DFT results

Task: estimate the rev-vdW-DF2 result for CdCl2-type CoCl2 [R-3m] (-1.5% biaxial strain in the (0001) plane).
Answer: maximum spin magnetic moment on a single atom 2.472 μ_B, total energy per atom referenced to zero strain 3.034 meV per atom and average in-plane normal stress (+ tensile, − compressive) -1.430 GPa
In experiments on unstrained CoCl2 (rhombohedral, R-3m), the ordered moment is 3.1 μB (for Co, neutron diffraction).